Calculated properties

* RhTe6Cl3 (R-3c, rhombohedral): HSE06+D3(BJ) calculated maximum bandgap in the neighbourhood of the Fermi energy 1.651 eV, calculated electronic gap between occupied and empty levels 1.651 eV
* ordered HfTaS0.5Se3.5 (P3m1, trigonal), Nb substituting for Ta (next to 3 S and 3 Se), 1 in every 6 substituted: rev-vdW-DF2 (remark: doubtful: it includes the strain energy of another functional's geometry) substitution energy E_sub -0.03 eV